Computed values

| Formula | Symmetry | Functional | Enthalpy of formation [eV/atom] |
|---|---|---|---|
| LiMnI4 | P2/m | r2SCAN+rVV10 | -0.82 |
| CdIn4Sb4Se | R3m | HSE06 hybrid DFT | -0.32 |
| AgGe2Te3 | P-1 | r2SCAN+rVV10 | 0.01 |
| scandium tantalate (ScTaO4) | C2/m | r2SCAN meta-GGA | -3.43 |